ordered Hf0.6Zr0.4Se2 in C2/m, no. 12 was studied in rVV10, where its energy of formation equals -1.29 eV/atom. ordered Sn0.25Ge0.75 in R3m, no. 160 was studied in optB86b-vdW (remark: doubtful: it includes the strain energy of another functional's geometry), where its energy of formation equals 0.04 eV/atom. CoCuSn2 in P-6m2 was studied in DFT (LDA) (remark: doubtful: it includes the strain energy of another functional's geometry), where its energy of formation equals 0.03 eV/atom. WRh in P4/mmm, no. 123 was studied in DFT-r2SCAN, where its energy of formation equals -0.15 eV/atom. Hf3TiTa4Cr4 in P2/m, no. 10 was studied in DFT-HSE06, where its energy of formation equals 0.54 eV/atom. K2Pd3Se4 in Fmmm, no. 69 was studied in DFT-PBEsol, where its energy of formation equals -0.69 eV/atom. YRhPO in P4/nmm, no. 129 was studied in N12 (remark: doubtful: it includes the strain energy of another functional's geometry), where its energy of formation equals -2.06 eV/atom. Within DFT-r2SCAN, Cs3PtO4 in I4/mmm, no. 139 is found to have an energy of formation of -1.12 eV/atom.